First-principles data

CH3CH(CH3)NH on the Ni/Si-terminated NiSi(010) surface (b < a < c setting) / rev-vdW-DF2 / d_min(N–Si), adsorbate N to surface Si: 1.95 angstrom / length of the C–C bond in the adsorbed state: 1.52 angstrom / carbon–nitrogen bond length in the adsorbate: 1.50 angstrom